Simulation summary

At the rev-vdW-DF2 level, SiH$_{3}$Cl adsorption on Ni-terminated δ-Ni$_{2}$Si(100), axes ordered b < a < c shows a shortest bond from adsorbate Si to surface Ni of 2.20 Å, a shortest bond from adsorbate H to surface Ni of 1.55 Å, a shortest bond from adsorbate Cl to surface Ni of 2.40 Å, a longest Si-H bond length within the adsorbate of 1.76 Å and a Si-Cl bond length within the adsorbate of 2.19 Å.
According to rev-vdW-DF2, SiH$_{2}$I$_{2}$ adsorbed on the NiSi (010) facet terminated by nickel and silicon (b axis shortest, c axis longest) (remark: some starts fell apart, so it may be short-lived) has a shortest bond from adsorbate Si to surface Ni of 2.23 Å, a shortest bond from adsorbate H to surface Ni of 1.62 Å, a shortest bond from adsorbate I to surface Si of 2.92 Å, a longest I-Si bond length within the adsorbate of 2.63 Å and a longest Si-H bond length within the adsorbate of 1.71 Å.
At the r²SCAN+rVV10 level, SiH$_{3}$Cl on an initially clean (110) surface of NiAl (adsorbed as the whole molecule, 1.08 per square nanometre) (remark: partly dissociated, with a bond stretched by over 18%; at best metastable, as a reacted form is lower in r2SCAN+rVV10) shows a shortest bond from adsorbate Si to surface Ni of 2.27 Å, a shortest bond from adsorbate H to surface Ni of 1.53 Å, a largest change in Si-H bond length on adsorption of 0.309 Å and a largest change in Si-Cl bond length on adsorption of 0.048 Å.
At the rev-vdW-DF2 level, adsorbed Si atom on Ni(111) shows a shortest bond from adsorbate Si to surface Ni of 2.21 Å.